We ran r2SCAN+rVV10 on tellurium (Te) in R3̄m, No. 166 and found that its magnetic moment is 0.00 μB/atom. When LiBiSe₂ in I4₁/amd, No. 141 is calculated with r2SCAN+rVV10, the magnetic moment is 0.00 μB/atom. When NaTlSe in P3m1 is calculated with r2SCAN+rVV10, the magnetic moment is 0.00 μB/atom. We ran DFT-r2SCAN on zinc-blende magnesium selenide in F4̄3m, No. 216 and found that its magnetic moment is 0.00 μB/atom. When NbIr2B2 in R3m is calculated with DFT-r2SCAN, the magnetic moment is 0.00 μB/atom. When La₂NiSe₂S₂ in I4/mmm, No. 139 is calculated with DFT-PBEsol (remark: the magnetic order is undecided), the magnetic moment is 0.00 μB/atom. When NaPd3Hg5 in P4/nmm is calculated with DFT-r2SCAN, the magnetic moment is 0.00 μB/atom. When BeGa₂O₄ in I4̄2d, No. 122 is calculated with HSEsol, the magnetic moment is 0.00 μB/atom. When K₂Li₂Ba₄Ag₄Po₃Te₉ in Pmm2, No. 25 is calculated with DFT-r2SCAN, the magnetic moment is 0.00 μB/atom. We ran DFT-r2SCAN on Ni₆SiO₈ in Fm3̄m, No. 225 and found that its magnetic moment is 0.00 μB/atom. When AgAs2 in Pca21 is calculated with DFT-HSE06, the magnetic moment is 0.00 μB/atom. We ran r2SCAN+U on NiAs₂O₆ in P3̄1m, No. 162 and found that its magnetic moment is 0.00 μB/atom. When BaSm₂PdO₅ in P4/mbm, No. 127 is calculated with DFT-r2SCAN (remark: 4f moments left out), the magnetic moment is 0.00 μB/atom. We ran DFT-r2SCAN on BeGaAlO₄ in Pnma, No. 62 and found that its magnetic moment is 0.00 μB/atom. When dinickel trioxide (Ni₂O₃) in R3̄c, No. 167 is calculated with r2SCAN+U, the magnetic moment is 0.40 μB/atom. When TlAlP₂ in I4̄2d, No. 122 is calculated with DFT-r2SCAN, the magnetic moment is 0.00 μB/atom.